At the rev-vdW-DF2 level, an adlayer of EtCp on Ir(111) (1.61 nm² cell) shows a Φ at 0.6 adsorbates per nm² of 4.85 eV, a mean Bader partial charge summed over each adsorbate, at 0.6 adsorbates per square nanometer of -0.04 e, a Φ at 1.2 adsorbates per nm² of 4.25 eV, a mean Bader partial charge summed over each adsorbate, at 1.2 adsorbates per square nanometer of -0.12 e, a Φ at 1.9 adsorbates per nm² of 3.85 eV and a mean Bader partial charge summed over each adsorbate, at 1.9 adsorbates per square nanometer of -0.17 e.
At the PBEsol on rescaled r²SCAN geometries level, a free-standing 3.14 nm thick (100) film of cubic IrAl (Pm-3m) (21-layer slab, Al-terminated on both sides) (remark: this method missed its lab check on elements' work functions) shows a work function of 4.35 eV.
According to RPBE on rescaled r²SCAN geometries, a free-standing 0.42 nm thick (111) film of RuSi (Pm-3m) (5 atomic layers, both faces Si-terminated) (remark: this method missed its lab check on elements' work functions) has a work function of 4.99 eV.
According to rev-vdW-DF2, an adlayer of CH3 on Mo/N-terminated β-Mo2N(001) (1.08 nm² cell) has a Φ at 5.6 adsorbates per nm² of 3.88 eV, a mean Bader partial charge summed over each adsorbate, at 5.6 adsorbates per square nanometer of -0.44 e, a Φ at 7.4 adsorbates per nm² of 4.40 eV, a mean Bader partial charge summed over each adsorbate, at 7.4 adsorbates per square nanometer of -0.40 e, a Φ at 8.3 adsorbates per nm² of 4.70 eV and a mean Bader partial charge summed over each adsorbate, at 8.3 adsorbates per square nanometer of -0.38 e.
According to rev-vdW-DF2, C2H4/IrSi(011), Si-terminated (axes b < a < c) (slab area 1.57 × 10⁻¹⁴ cm² per cell) (remark: at best metastable in rev-vdW-DF2; a forced packing, past saturation) has a Φ at 7.0 adsorbates per nm² of 4.03 eV and a mean Bader partial charge summed over each adsorbate, at 7.0 adsorbates per square nanometer of -0.62 e.
According to RPBE on rescaled r²SCAN geometries, a free-standing 0.61 nm diameter [111] nanowire of Al3Sc (Pm-3m) (12 atoms per repeat, as Al9Sc3) (remark: this method missed its lab check on elements' work functions) has a work function of 3.78 eV.
According to PBEsol on rescaled r²SCAN geometries, a free-standing 0.8 nm thick (0001) film of MoP (P-6m2) (5 atomic layers, both faces Mo-terminated, with 5.5 N atoms/nm² adsorbed in an ordered layer on the top face) (remark: this method missed its lab check on elements' work functions) has a work function Φ averaged over both faces of 4.49 eV.
At the rev-vdW-DF2 level, atomic boron overlayer on the ruthenium (10-11) surface (slab area 0.93 × 10⁻¹⁴ cm² per cell) shows a Φ at 1.1 adsorbates per nm² of 5.29 eV, a mean Bader partial charge summed over each adsorbate, at 1.1 adsorbates per square nanometer of -0.14 e, a Φ at 4.3 adsorbates per nm² of 5.49 eV, a mean Bader partial charge summed over each adsorbate, at 4.3 adsorbates per square nanometer of -0.10 e, a Φ at 7.6 adsorbates per nm² of 5.39 eV and a mean Bader partial charge summed over each adsorbate, at 7.6 adsorbates per square nanometer of 0.00 e.
At the r²SCAN+rVV10 level, an inhibitor layer of trimethoxy(phenyl)silane (bound by SiPh(OMe)3 → SiC8H11O2* + CH3O*) on bare TiN(100) slab (lateral cell area 1.78 nm², 0.6 molecules per square nanometre) shows a work function of 2.43 eV.
At the rev-vdW-DF2 level, H/C54-TiSi2(131) (atomic adlayer, Si/Ti-terminated surface, a < b < c) (slab area 1.11 × 10⁻¹⁴ cm² per cell) shows a Φ at 16.3 adsorbates per nm² of 4.61 eV and a mean Bader partial charge summed over each adsorbate, at 16.3 adsorbates per square nanometer of -0.58 e.
According to rev-vdW-DF2, an adlayer of C6H6 on Si-terminated hexagonal MoSi2(10-11) (1.78 nm² cell) has a Φ at 3.9 adsorbates per nm² of 4.39 eV and a mean Bader partial charge summed over each adsorbate, at 3.9 adsorbates per square nanometer of -0.14 e.
At the RPBE on rescaled r²SCAN geometries level, a free-standing 1.75 nm thick (100) film of cubic W (Im-3m) (11 monolayers) (remark: this method missed its lab check on elements' work functions) shows a work function of 3.92 eV.
According to r²SCAN+rVV10, pseudomorphic Rh on Re(0001) (3 monolayers) has a work function of 5.18 eV, a closest film–substrate contact to Re, first film layer of 2.65 Å, an atoms-in-molecules (AIM) charge per atom of the first layer of -0.17 e, a top-layer spin magnetic moment per atom (Hirshfeld, absolute value) of 0.16 μB and a d-band center (εd) of the topmost layer relative to EF of -1.82 eV.
At the rev-vdW-DF2 level, AlCl/Cu(111) (slab area 0.9 × 10⁻¹⁴ cm² per cell) (remark: at best metastable in rev-vdW-DF2) shows a Φ at 8.9 adsorbates per nm² of 4.63 eV and a mean Bader partial charge summed over each adsorbate, at 8.9 adsorbates per square nanometer of 0.62 e.
According to r²SCAN, a free-standing 0.45 nm thick (100) film of cubic RhAl (Pm-3m) (3-layer slab, Al-terminated on both sides) (remark: this method missed its lab check on elements' work functions; the relaxation wasn't fully converged; magnetic here, unlike the bulk, perhaps spuriously) has a work function of 4.03 eV.
At the rev-vdW-DF2 level, atomic phosphorus overlayer on the rhodium (211) surface (slab area 1.07 × 10⁻¹⁴ cm² per cell) shows a Φ at 0.9 adsorbates per nm² of 5.19 eV, a mean Bader partial charge summed over each adsorbate, at 0.9 adsorbates per square nanometer of 0.02 e, a Φ at 3.7 adsorbates per nm² of 5.29 eV, a mean Bader partial charge summed over each adsorbate, at 3.7 adsorbates per square nanometer of 0.05 e, a Φ at 5.6 adsorbates per nm² of 5.29 eV and a mean Bader partial charge summed over each adsorbate, at 5.6 adsorbates per square nanometer of 0.09 e.
According to rev-vdW-DF2, an adlayer of CH3C on Mo(110) (1.12 nm² cell) has a Φ at 8.9 adsorbates per nm² of 3.95 eV, a mean Bader partial charge summed over each adsorbate, at 8.9 adsorbates per square nanometer of -0.82 e, a Φ at 9.8 adsorbates per nm² of 3.80 eV, a mean Bader partial charge summed over each adsorbate, at 9.8 adsorbates per square nanometer of -0.80 e, a Φ at 10.7 adsorbates per nm² of 3.80 eV and a mean Bader partial charge summed over each adsorbate, at 10.7 adsorbates per square nanometer of -0.78 e.
According to r²SCAN on rescaled PBEsol geometries, a free-standing 1.2 nm thick (110) film of CoAl (Pm-3m) (6 atomic layers, with 8.9 Cl atoms/nm² adsorbed in an ordered layer on the top face) (remark: this method missed its lab check on elements' work functions) has a work function Φ averaged over both faces of 4.99 eV.
According to r²SCAN+rVV10, W grown pseudomorphically on Ta(110) (3-layer film) has a work function of 4.75 eV, a closest film–substrate contact to Ta, first film layer of 2.76 Å, an atoms-in-molecules (AIM) charge per atom of the first layer of -0.25 e, a top-layer spin magnetic moment per atom (Hirshfeld, absolute value) of 0.00 μB and a d-band center (εd) of the topmost layer relative to EF of 0.14 eV.
At the RPBE//r²SCAN+rVV10 level, O/Al(100) with 0.8 O atoms nm⁻² adsorbed on the originally clean surface (periodic surface cell, 1.27 nm² in area) (remark: a rebuilt layer, which a real surface needn't reach; r2SCAN+rVV10 missed its lab check on level shifts) shows a work function of 4.11 eV and a change in surface work function compared with the surface before modification of -0.12 eV.
According to rev-vdW-DF2, Cs/1H-NbS2 monolayer with one upper-face S monovacancy (one Cs atom, no substrate) (binding site reached from above, in-plane periodic sheet, 47 atoms per cell excluding the adatom) has an electron work function at the surface on the atom's side of 4.75 eV.
At the rev-vdW-DF2 level, an adlayer of MeCp on Sc/Si-terminated ScSi(010) (axes c < a < b) (slab area 1.16 × 10⁻¹⁴ cm² per cell) shows a Φ at 3.4 adsorbates per nm² of 3.65 eV, a mean Bader partial charge summed over each adsorbate, at 3.4 adsorbates per square nanometer of -0.70 e, a Φ at 4.3 adsorbates per nm² of 4.03 eV and a mean Bader partial charge summed over each adsorbate, at 4.3 adsorbates per square nanometer of -0.65 e.
According to rev-vdW-DF2//r²SCAN+rVV10, I/Pt(111) with 1.2 I atoms nm⁻² adsorbed on the originally clean surface (periodic surface cell, 0.80 nm² in area) (remark: r2SCAN+rVV10 missed its lab check on level shifts; r2SCAN+rVV10's magnetism here may be an artefact) has a work function of 5.24 eV and a change in surface work function compared with the surface before modification of -0.69 eV.
According to rev-vdW-DF2, an adlayer of Me-amd on Si-terminated CoSi2(111) (1.12 nm² cell, Me-amd: N,N'-dimethylacetamidinate) has a Φ at 0.9 adsorbates per nm² of 3.79 eV, a mean Bader partial charge summed over each adsorbate, at 0.9 adsorbates per square nanometer of -0.65 e, a Φ at 1.8 adsorbates per nm² of 2.98 eV, a mean Bader partial charge summed over each adsorbate, at 1.8 adsorbates per square nanometer of -0.70 e, a Φ at 2.7 adsorbates per nm² of 2.32 eV and a mean Bader partial charge summed over each adsorbate, at 2.7 adsorbates per square nanometer of -0.80 e.
According to rev-vdW-DF2, N adatom overlayer on Hf/N-terminated HfN(100) (slab area 1.03 × 10⁻¹⁴ cm² per cell) (remark: the program warned about an electronic state) has a Φ at 1.0 adsorbates per nm² of 3.44 eV and a mean Bader partial charge summed over each adsorbate, at 1.0 adsorbates per square nanometer of -1.38 e.
At the rev-vdW-DF2 level, NO adsorbed on Al/Ni-terminated NiAl(110) (slab area 0.94 × 10⁻¹⁴ cm² per cell) (remark: the surface itself rearranges; lies above a mixture of thinner and denser layers in rev-vdW-DF2) shows a Φ at 10.7 adsorbates per nm² of 6.36 eV and a mean Bader partial charge summed over each adsorbate, at 10.7 adsorbates per square nanometer of -1.04 e.
According to RPBE on rescaled r²SCAN geometries, a free-standing 0.49 nm thick (100) film of cubic PtAl (P213) (4-atomic-layer slab, Al/Pt termination on both sides, each cut 0.92 Å above the adjacent Al/Pt layer) (remark: this method missed its lab check on elements' work functions) has a work function of 4.60 eV.
According to r²SCAN+rVV10, Ti grown pseudomorphically on Mg(0001) (2-layer film) has a work function of 3.97 eV, a closest film–substrate contact to Mg, first film layer of 3.09 Å, a top-layer spin magnetic moment per atom (Hirshfeld, absolute value) of 1.52 μB and a d-band center (εd) of the topmost layer relative to EF of 1.14 eV.
At the r²SCAN+rVV10 level, pseudomorphic Al on clean TaC(100) (3-layer film) shows a work function of 4.22 eV, a closest film–substrate contact to C, first film layer of 2.01 Å, an atoms-in-molecules (AIM) charge per atom of the first layer of 0.60 e and a top-layer spin magnetic moment per atom (Hirshfeld, absolute value) of 0.00 μB.
According to rev-vdW-DF2, an adlayer of AlCl on Al-terminated Al3Ta(110) (1.4 nm² cell) (remark: lies above a mixture of thinner and denser layers in rev-vdW-DF2) has a Φ at 2.9 adsorbates per nm² of 4.84 eV and a mean Bader partial charge summed over each adsorbate, at 2.9 adsorbates per square nanometer of -0.29 e.
At the RPBE on rescaled r²SCAN geometries level, a free-standing 1.1 nm thick (100) film of tetragonal CuAl2 (I4/mcm) (11 atomic layers, symmetric Al termination, as-cut d12 = 1.09 Å to the subsurface Al layer) (remark: this method missed its lab check on elements' work functions) shows a work function of 4.35 eV.
At the rev-vdW-DF2 level, F adatom layer on NiSi(111) terminated by both Ni and Si atoms (slab area 1.16 × 10⁻¹⁴ cm² per cell) (remark: the surface itself rearranges; at best metastable in rev-vdW-DF2; lies above a mixture of thinner and denser layers in rev-vdW-DF2; may be far too high, as forms that rebuild the surface were set aside) shows a Φ at 13.0 adsorbates per nm² of 6.96 eV and a mean Bader partial charge summed over each adsorbate, at 13.0 adsorbates per square nanometer of -0.83 e.